DFT results

Al1 B3 Sb4 (R3m); DFT (PBEsol); volume 20.4 Å3/atom